Computed values

LaSc3As4Se4 (Pm), +1.5% biaxial strain in the (010) plane / GGA-PBEsol / atomic volume: 21 Å^3/atom
BiAs2InSe2Te4 (Pm), +1.5% biaxial strain in the (001) plane / LDA (remark: doubtful: the gap is so narrow that the bands may be crossed or inverted) / computed VBM–CBM gap: 0.1 eV
VAu2 (Immm) / r²SCAN (remark: not the ground state; doubtful: it relaxed to a cell whose proportions differ from the given one's by over 8%) / net spin moment: 0.7 μB per atom
Cs2CdPbO4 (P1) / GGA-PBEsol / formation energy per atom: -1.1 eV per atom
Ba2SrS3 (P-3m1) / PET-OMAD-S (machine-learned potential) / G_H: 25.82 GPa / VRH Young's modulus: 65.42 GPa / C11: 78.37 GPa / C12: 26.42 GPa / C13: 34.80 GPa / C33: 72.16 GPa
W2TiS6 (P-6m2) / optB88-vdW / DOS near E_F (about ±0.2 eV): 0.186 states/eV per atom
C32H30O8S2 (P-1), at 1 GPa / vdW-DF-cx / computed minimum direct band gap: 0.724 eV
CaSc2O4 (Pnma), +1.5% uniaxial strain along [010] / PBE0 / computed VBM–CBM gap: 6.0 eV
Ti3VO8 (C222), -2.25% biaxial strain in the (100) plane / GGA-PBEsol / DOS near E_F (about ±0.4 eV): 0.327 states/eV per atom / electron spin polarization in an energy window around E_F: 77.53 % / maximum atom-resolved spin moment: 0.817 Bohr magnetons / energy difference ΔE with respect to the unstrained lattice: 7.955 meV per atom / mean in-plane normal stress in the tension-positive convention: -4.850 GPa
Cs2AlH5 (P4/mmm) / HSE / electron effective mass m*: 0.57 m_e
Mo2NiPt (Pmm2), at 2 GPa / GGA-PBEsol / DOS near E_F (about ±0.2 eV): 0.795 states/eV per atom / average Fermi velocity: 3.363 10⁵ m/s
HfAlS2 (R-3m) / GGA-PBEsol (remark: doubtful) / average Fermi velocity: 5.740 10⁵ m/s
LuScNb2Si2 (P4mm) / HSE03 / computed VBM–CBM gap: 0.0 eV
C6H4BrN3 (Fdd2) / rVV10 / computed minimum direct band gap: 2.750 eV
TiV2NbO8 (C222) / SOGGA / net spin moment: 0.2 μB per atom
Fe2PtNiN (P4/mmm) / r²SCAN / lowest Γ-point phonon frequency excluding acoustic modes (imaginary reported as negative): 141.2 cm-1
H4CrO2Cl2 (C2/m), spins parallel / LDA / atomic volume: 11 Å^3/atom
Cd2Al2O4Se (P-3m1) / r2SCAN+D3(BJ) / DOS near E_F (about ±0.2 eV): 0.070 states/eV per atom
C28H22O2S4 (P21/c), at 1 GPa / LDA / electron effective mass m*: 2.25 m_e
Si5GeC4 (Imm2) / GGA-PBEsol / DOS near E_F (about ±0.2 eV): 0.097 states/eV per atom
La4Ta2O11 (P-1) / SevenNet-l3i5 (machine-learned potential) (remark: without LO-TO splitting) / top zone-centre optical mode: 803 cm-1
Sc2MnCuSi4 (Amm2) / BEEF-vdW / DOS near E_F (about ±0.2 eV): 0.527 states/eV per atom
RbFeF6 (R-3m), spins parallel / GGA-PBEsol / net spin moment: 0.4 μB per atom
MnFeNi6 (P4/mmm) / MEAM (force field) / lowest Γ-point phonon frequency excluding acoustic modes (imaginary reported as negative): 78.08 cm-1